Simulation summary

DFT-r2SCAN predicts that a neutral Ba vacancy in BaCoOS (Cmcm) (Ba-rich) has an E_f of 5.4 eV.
r2SCAN+U predicts that the neutral Mn vacancy in β-manganese(IV) oxide (Mn-rich) has an E_f of 10.5 eV.
DFT-r2SCAN gives the neutral vanadium vacancy in Ge3 V5 (P6₃/mcm, #193) (site 4d at 1/3 2/3 0, V-rich) an E_f of 1.6 eV.
DFT-r2SCAN gives the neutral O vacancy in As3 Hf2 Na1 O12 (R3̄c, #167) (site 36f at 0.01 0.19 0.19, O-rich) an E_f of 2.9 eV.